- tetragonal KAlF2Cl2 (P4/mmm): PBEsol+U computed band gap 5.0 eV
- tetragonal Ca2GaSn (P4/mmm): PBEsol density of states within about 0.2 eV of the Fermi level 0.407 states/eV per atom, mean Fermi velocity 7.830 10⁵ m/s, shear modulus (Hill average) 18.70 GPa, Young's modulus (Hill average) 48.64 GPa, elastic constant C11 77.47 GPa, elastic constant C12 5.82 GPa
- monoclinic Na2Li2HfO4 (C2/m): PBEsol shear modulus (Hill average) 45.77 GPa, Young's modulus (Hill average) 113.7 GPa, Poisson's ratio (Hill average) 0.243, longitudinal speed of sound in a polycrystal 5.353 km/s, transverse speed of sound in a polycrystal 3.121 km/s
- Ge2As2O (Cmc21): PBEsol lowest optical phonon at the zone centre (negative if imaginary) 56.30 cm⁻¹
- orthorhombic AgSbSe (Pmn21): r2SCAN formation energy -0.1 eV per atom
- L12 MnPt3 (Pm-3m), +2% biaxial strain in the (111) plane: HSE12s lowest optical phonon at the zone centre (negative if imaginary) 109.5 cm⁻¹
- tetragonal NiSi2 (nickel disilicide) (P4/mmm): WC formation energy -0.3 eV per atom; vs measured: NiSi2 (Fm-3m): formation enthalpy = -94.2 kJ/mol, or -0.325 eV/atom (298 K)
- monoclinic InTaSe4 (P2/c), uniaxially strained by +2% along [100]: HSE06 computed smallest direct gap 0.671 eV
- orthorhombic ZnRuGa (Pmmm): PBEsol computed band gap 0.0 eV
- rhombohedral MgCdSSe (R3m): PBEsol (remark: without LO-TO splitting) highest zone-center phonon 309 cm⁻¹
- monoclinic Cs2Na3LiAs2 (Pm): LDA computed band gap 0.3 eV
- orthorhombic MgVO3 (Cmcm), (100) plane strained biaxially by +1.6%, remaining dimensions unchanged: r2SCAN (remark: without LO-TO splitting) highest zone-center phonon 965 cm⁻¹